The W_Cu–F_Cu defect pair in Cu [Fm-3m, cubic] (supercell size: 108 sites) was studied in r²SCAN (remark: this method missed its lab check on indium's pairs in Cu and Ag), where its binding energy Eb in the most energetically favorable arrangement identified (positive values indicate attraction) equals 0.165 eV.